DFT results

Calculations on MgRb2STe2Zn in Cm (on the lattice of K2MgZnSTe2) with r2SCAN yield a wavenumber of the lowest-lying optical phonon at the Brillouin zone centre (negative if imaginary) of 58.80 1/cm, a mean electronic dielectric constant ε_∞ of 4.657 and a direction-averaged n(0) of 2.158.

With r2SCAN+rVV10, we obtain for CuFr2I6Mo in Fm-3m (remark: not the ground state) a calculated band gap of 0.6 eV.

With r2SCAN+D3(BJ), we obtain for Bi4Te3S3 in Pmn21 an average distance between each Te atom and its closest neighbour of 2.953 Å.

With LDA, we obtain for Ge4S2SeTe in C2/m an average volume per atom of 21 Å^3/atom.

Calculations on rubidium hydrogen sulfide in P2_1/m (+1.5% biaxial strain in the (010) plane) with HSE06 yield a calculated band gap of 4.2 eV.

Calculations on PdSnTi6 in Pm-3 with PBEsol (remark: doubtful: the average over energy may be far from the value at the Fermi level itself, and can even change the other way) yield a density of states within about 0.2 eV of the Fermi energy of 1.139 states/eV per atom.

Calculations on CoPdTi4 in P4/mmm with r2SCAN yield an average volume per atom of 15 Å^3/atom.

With r2SCAN, we obtain for L12 InNi3 (+2.4% uniaxial strain along [001], other dimensions held) a density of states within about 0.2 eV of the Fermi energy of 0.703 states/eV per atom, an average Fermi velocity of 2.881 10⁵ m/s, a spin polarization near the Fermi level of -63.52 %, a max. atomic spin moment m_s of 0.372 μ_B, a ΔE vs. the undeformed cell of 5.015 meV/atom and a σ (uniaxial, tension positive) of 5.242 GPa.